Calculated properties

Al$_3$Sc (scandium trialuminide) (Pm$\bar{3}$m, no. 221), vacancy-mediated migration of manganese, occupying the Al lattice site, associated with a missing Al atom / optB86b-vdW on r2SCAN geometries / magnetic moment of the manganese atom in the minimum-energy configuration: 2.83 Bohr magnetons